DFT results

Formula	Space group	System	Theory	Remark	A_iso(²⁹Si) [MHz]	b(²⁹Si) (A∥ = a + 2b) [MHz]
diamond cubic Si	Fd-3m	interstitial N, charge 0, spin 1/2, about Cs symmetry, nucleus: Si with 4 Si at 2.37 to 2.46 Å, 3.29 Å from the atom with the most spin	r2SCAN on HSE06 geometries	the isotropic part lacks core polarization	-93.6	4.45